Calculated properties

CoPd3 (R-3m) by LDA => computed band gap 0.00 eV
HfPd8 (I4/mmm) by r²SCAN+rVV10 => volume 15.1 Å³/atom
In3Sn (P63/mmc, no. 194) by MACE-MPA-0 (machine-learned potential) => elastic constant C44 0.48 GPa, Poisson's ratio (Hill average) 0.475
V3WSi2C6 (P3m1), P3m1 order with 8% unlike pairs by r2SCAN (remark: doubtful: the average over energy may be far from the value at the Fermi level itself, and can even change the other way) => density of states within about 0.4 eV of the Fermi level 0.469 states/eV per atom